First-principles data

crystal	space group	case	theory	density of states within about 0.4 eV of the Fermi level [states/eV per atom]
monoclinic Ga$_2$Zr$_5$C$_3$	C2/m	Ta incorporated on the Zr sublattice (site 1 of 3), 1/15 substitution	SG4	0.330